## film of FeNi3(100) on W5Si3(100)
r²SCAN+rVV10 results
work per unit area to separate the interface into two free surfaces: 3.68 J/m^2
minimum distance across the interface d_min: 2.39 angstrom
work function of the film minus that of the substrate: 0.47 eV